r2SCAN+rVV10 gives a surface In atom (bonded to 4 O, and to F of the adsorbate; 4.1 Å below the adsorbate-free surface's top heavy atom) beside reacted HF (split into F (on In and Zn) and H (on O)) on clean a-InGaZnO4 slab (at a coverage of 0.86/nm²) (remark: one small patch, and a learned potential made the glass; other products may be lower) a minimum In–O bond length of 2.07 angstrom, a longest In–O bond length of 2.34 angstrom and a length of the In-F bond to the adsorbed species of 2.13 angstrom.